Computed values

* reaction MoCp(CO)2(NO)* → Mo(CO)2(NO)* + (Cp)* on Mo(321) precovered with 1.8 (Cp) per nm², A = 1.67 nm²: r²SCAN+rVV10//rev-vdW-DF2 (remark: the same calculation in rev-vdW-DF2 missed its lab check on clean surfaces' barriers; the barrier may be far too high, as the path may not begin at the reactant's lowest pose; the clean surface's value is doubtful) TS energy shift, covered minus clean surface, gas-referenced 0.88 eV
* surface reaction H2(ad) → 2 H(ad) on Ru(0001) with coadsorbed cyclopentadienyl at 2.5 nm⁻², A = 1.59 nm²: rev-vdW-DF2 (remark: this method missed its lab check on clean surfaces' barriers; the clean surface's cell may differ in width; the top lies below the separated reactants or products) TS energy shift, covered minus clean surface, gas-referenced 0.03 eV